| Crystal | Symmetry | Case | lab value | Theory | Remark | Result |
|---|---|---|---|---|---|---|
| PtGe2 | Pnnm | +1% biaxial strain in the (001) plane | - | DFT (r2SCAN) | - | maximum first-shell Ge–neighbour separation r$_{max}$ 2.558 Å; out-of-plane strain ε$_{⊥}$ for the (001) orientation -1.418 % |
| AgHg$_{2}$N | P4/mmm | - | - | SevenNet-0 (machine-learned potential) | - | atomic volume 25.3 Å^3/atom |
| Cd$_{2}$Zr$_{2}$P$_{3}$Cl$_{3}$ | C2/m | - | - | HSE06@PBE | - | computed VBM–CBM gap 1.61 eV |
| BaPbSn$_{2}$O$_{6}$ | P4/mmm | - | - | DFT (PBEsol) | - | CBM effective mass 0.22 m_0 |
| Y4Sc3InN8 | P2/m | - | - | DFT (PBEsol) | - | direction-averaged hole mass m$_{h}$ (harmonic mean) 0.425 m_0 |
| tetragonal BaTiO3 | P4mm | +1% uniaxial strain along [100], other dimensions held | unstrained BaTiO3 (P4mm): smallest direct gap 3.05 eV (298 K, optical absorption) | GW (G0W0 from PBE) | - | computed minimum direct band gap 3.673 eV |
| HfGeSi4N8 | I-4 | - | - | GFN1-xTB (tight binding) | - | atomic volume 11.3 Å^3/atom |
| TiSnS$_{2}$Se$_{2}$ | P3m1 | - | - | B3LYP | doubtful: the step to a band edge, which was taken from another method's bands, may not hold here | computed minimum direct band gap 1.298 eV |
| Sr$_{3}$CdFe$_{2}$O$_{6}$ | C2/m | +0.8% equibiaxial strain in (100) | - | PW91 | - | N(E) within ~0.4 eV of E$_{F}$ 0.286 states/eV per atom; spin polarization near the Fermi level -54.59 %; maximum site-projected spin moment 3.128 μB; strain energy per atom 1.257 meV per atom; mean in-plane stress σ$_{∥}$ (positive = tensile) 1.727 GPa |
| NbSe$_{2}$ | - | sheet, uniaxial strain of +2% parallel to the shortest primitive vector | - | DFT (PBE) | - | workfunction 5.56 eV |
| ZrS$_{2}$ | - | sheet | - | HSE06@PBE | - | electron affinity (EA) 5.47 eV |
| Ag$_{2}$Cd | I4/mmm | - | - | PET-OMAD-S (machine-learned potential) | - | lowest optical-branch frequency at the BZ center (negative for an imaginary mode) 125.2 cm-1 |